Calculated properties

Calculations on the gas-phase reaction [In(SiH3)3]2 → 2 In(SiH3)3 with a collision-limit estimate on ωB97M-V//PBE0-D3(BJ) (remark: not checked against measurements) yield a log10 of an upper bound on the high-pressure rate constant in s⁻¹ (200 °C) of 11.4 and a log10 of an upper bound on the high-pressure rate constant in s⁻¹ (300 °C) of 12.7.
Calculations on the gas-phase reaction InCl(OiPr)2 → InCl(OiPr) + OiPr with a collision-limit estimate on PBE0-D3(BJ) (remark: not checked against measurements) yield a log10 of an upper bound on the high-pressure rate constant in s⁻¹ (200 °C) of -10.1, a log10 of an upper bound on the high-pressure rate constant in s⁻¹ (300 °C) of -4.7 and a log10 of an upper bound on the high-pressure rate constant in s⁻¹ (400 °C) of -1.0.